In6GaAs2Sb5 (R3m) by MACE-MPA-0 (machine-learned potential) => formation energy -0.13 eV/atom